Computed values

At the DFT (PBEsol) level, a Mg monomer on Pd(111) shows a distance to the nearest Pd atom (at the easiest hop's saddle) of 2.46 Å, a height above the clean surface's outermost atom (at the easiest hop's saddle) of 1.93 Å, a Bader charge (at the easiest hop's saddle) of 1.26 e and a magnitude of its Hirshfeld spin moment (at the easiest hop's saddle) of 0.00 μB.